Simulation summary

monoclinic Zn2Au5Ba5 (space group #12)
functional: DFT (r2SCAN)
44 component of the elastic stiffness tensor in Voigt notation: 14.6 GPa
55 component of the elastic stiffness tensor in Voigt notation: 11.1 GPa
66 component of the elastic stiffness tensor in Voigt notation: 12.9 GPa
15 component of the elastic stiffness tensor in Voigt notation: -1.7 GPa
25 component of the elastic stiffness tensor in Voigt notation: 2.2 GPa
35 component of the elastic stiffness tensor in Voigt notation: 0.6 GPa